{"formula": "dissociation of adsorbed RhCl2 into adsorbed RhCl and Cl on P-precovered Rh(211) (3.7 P atoms per nm²)", "case": "in-plane cell area 1.07 nm²", "xc": "rev-vdW-DF2", "stretched Rh-Cl bond length in the TS geometry (bond breaking) [Å]": 3.15, "rigid-slab imaginary frequency at the first-order saddle point, given as a positive number [cm-1]": 35, "net Bader charge of the adsorbate at the transition state [e]": -0.62, "zero-point energy contribution to the forward activation barrier [eV]": -0.01}